Calculated properties

At the r²SCAN+rVV10 level, BiSb$_2$ (P-3m1, no. 164) shows a formation enthalpy of 0.0 eV/atom. According to r2SCAN meta-GGA, Hf$_2$IrZn (P4/mmm, no. 123) has a real part ε$_1$ of the complex permittivity for 633 nm light of 2.5 and an imaginary part of the dielectric function at 633 nm of 22. According to r2SCAN meta-GGA, NiP$_5$Ti$_2$ (Pnma, no. 62) has a mean Bader basin volume V$_{Bader}$ of Ti of 9.3 Å3, a mean Bader basin volume V$_{Bader}$ of Ni of 11.5 Å3 and a mean Bader basin volume V$_{Bader}$ of P of 16.9 Å3. At the r2SCAN meta-GGA level, Au$_2$Pd$_3$Sb (Cmmm, no. 65) shows a shear modulus G of 19.6 GPa, an E of 56.2 GPa, a Poisson coefficient of 0.43, a density ρ of 13.7 g/cm3, an inverse volume compressibility of 131 GPa and a universal anisotropy of 11. At the r2SCAN meta-GGA level, KSc(CO3)2 (R-3) shows a density-of-states mass of conduction electrons of 1.4 m0, an effective density of states for electrons at T = 300 K of 4.1e+19 per cm³, a splitting between the lowest and second-lowest conduction bands of 0.79 eV, a m$_h$* of 11 m0, a valence-band density-of-states effective mass of 20 m0 and an effective density of states in the valence band at 300 K of 2.2e+21 per cm³. According to r2SCAN meta-GGA, recoil-free γ-ray resonance absorption by europium-151 in EuGeS$_4$Zn (Fddd, no. 70) has a mean IS (vs. EuF$_3$) of -12.0 mm/s. According to r2SCAN meta-GGA, Mg$_5$Ru (C2/m, no. 12) has an absorption cross section per unit volume of a small sphere in water from 400 to 700 nm of 12 μm²/μm³ and an absorption cross section per unit volume of a small sphere in water from 700 to 1350 nm of 5.5 μm²/μm³. At the r2SCAN meta-GGA level, Cd$_2$CuGaSe$_4$ (I-42m, no. 121) shows a non-SOC r2SCAN band gap of 0.59 eV. At the r²SCAN+rVV10 level, C$_6$H$_{12}$CuN$_4$OS$_2$ (Cc, no. 9) shows an energy separation between the spin-up and spin-down valence band maxima of 0.11 eV and an opposite-spin CBM relative to the overall CBM of 2.71 eV. At the r2SCAN meta-GGA level, La2Pd4Sn3 (Cmce) shows an absorption cross section per unit volume of a small sphere in water from 400 to 700 nm of 19 μm²/μm³ and an absorption cross section per unit volume of a small sphere in water from 700 to 1350 nm of 5.5 μm²/μm³. At the r2SCAN meta-GGA level, BiIrO$_6$Ra$_2$ (Fm-3m, no. 225) shows an Ir-site μ$_{spin}$ magnitude (incl. SOC) of 0.79 μ_B and a net spin magnetisation including spin-orbit coupling of 1.82 μB per formula unit. According to r2SCAN meta-GGA, CuNpPb$_2$S$_5$ (Cmc2$_1$, no. 36) has an effective mass of electrons along the crystallographic b axis of 2.0 m0, an electron effective mass along the a axis of 2.7 m0 and a m$_e$* along c of 22 m0. At the r2SCAN meta-GGA level, La$_2$NiZn (P2$_1$/m, no. 11) shows an ε$_2$ at 3 eV excluding the intraband (Drude) term of 11 and an ε$_2$ at 5 eV excluding the intraband (Drude) term of 5.0. At the r2SCAN meta-GGA level, HfS (hafnium monosulfide) (P6$_3$/mmc, no. 194) shows a mean Bader basin volume V$_{Bader}$ of Hf of 14.1 Å3 and a mean Bader basin volume V$_{Bader}$ of S of 19.8 Å3. According to r2SCAN meta-GGA, MoZn$_5$Zr$_6$ (Cmmm, no. 65) has an unscreened intraband plasma energy of 2.54 eV, a minimum Drude plasma frequency over polarization directions of 1.94 eV, an energy of the lowest plasmon mode of 15.75 eV, a total solar absorptance of an opaque surface of 45 %, a luminous transmittance of a 10 nm thick film of 17 % and a hyperbolic window width of 0.00 eV. According to r2SCAN meta-GGA, Ac$_2$Cl$_2$O$_7$Ta$_2$ (C2/m, no. 12) has an E$_{hull}$ of 23 meV per atom, a cohesive energy E$_c$ of 6.81 eV/atom, a density ρ of 8.04 g/cm3 and an E$_{form}$ (SOC) of -3.305 eV/atom.